DFT results

compound	symmetry	theory	remark	energy relative to the Ibam structure [meV/atom]
beryllium chloride	P-3m1	DFT-LDA	doubtful: it includes the strain energy of another functional's geometry	171.3
high-temperature clinoenstatite (MgSiO3)	C2/c	rigid-ion Morse (force field)	-	-70.20
HP3-silicon disulfide	-	DFT-LDA	doubtful: it includes the strain energy of another functional's geometry	-16.47